Computed values

NiAs-type SnPt(10-10) (P6_3/mmc, hexagonal), d_slab = 3.6 Å | PBEsol | DOS within ~0.2 eV of E_F: 0.520 states/eV per atom